Computed values

* YWAs<sub>3</sub> (P2<sub>1</sub>/m), -1.5% (001) biaxial strain: DFT (r2SCAN) calculated band gap 0.0 eV
* FePd<sub>3</sub> (Pmmn), parallel magnetic moments: WC net magnetic moment 1.1 μB/atom; vs experiment: FePd3 (Cu3Au type, Pm-3m): saturation moment per atom = 1 μB (approximate value)
* C<sub>11</sub>H<sub>7</sub>N (P2<sub>1</sub>), +2.25% biaxial strain in (001), no Poisson relaxation: r²SCAN+D3(BJ) hole mass (harmonic mean over directions) 3.032 m_e
* FeNb2S6 (Cc): rVV10 net magnetic moment 0.1 μB/atom
* Rb<sub>2</sub>NbBr<sub>2</sub>I<sub>4</sub> (C2/m): DFT (r2SCAN) formation energy -1.4 eV/atom
* PdNb2Te6 (C2/m), -3% uniaxial strain along [010]: r²SCAN+rVV10 longest distance from Pd to its first shell of neighbours 2.647 Å, mean transverse strain 0.659 %
* cubic LaAlO<sub>3</sub> (Pm-3m): HSE06+BSE reflectance at 589 nm 12.80 %, refractive index at 589 nm 2.114; vs experiment: LaAlO3 (phase not stated): refractive index = 4.98 (at 299792 nm, at 1 THz)
* HfFeAl<sub>5</sub> (P4/mmm), at 10 GPa: DFT (r2SCAN) lattice constant a 3.983 Å, lattice constant c 6.509 Å, density 5.938 g/cm³, mean distance to the nearest neighbour 2.488 Å, shortest distance from Fe to its first shell of neighbours 2.356 Å, longest distance from Fe to its first shell of neighbours 2.356 Å
* Mg4Pd3In (P4/mmm): DFT (r2SCAN) volume 17 Å³/atom
* beta-SnS, under uniaxial strain of +1.6% in the [010] direction, other dimensions fixed: r²SCAN+rVV10 onset of strong absorption (10 per μm) 1.520 eV, reflectance at 589 nm 48.35 %, refractive index at 589 nm 5.033, extinction coefficient at 589 nm 1.607, refractive index at 193 nm 1.264, extinction coefficient at 193 nm 2.085; vs experiment: unstrained SnS (orthorhombic): refractive index = 3.6 (single crystal, infrared, extrapolated to zero wavelength, excluding lattice and free-carrier parts, infrared reflection)
* Ga<sub>4</sub>Al<sub>3</sub>SbAs<sub>6</sub> (R3m), shear strain of +1.5% between the [11-20] and [0001] directions: hybrid DFT (HSE06) calculated band gap 0.8 eV
* Ni<sub>3</sub>Co<sub>4</sub>Al (P4/mmm): MACE-MPA-0 (machine-learned potential) bulk modulus 190 GPa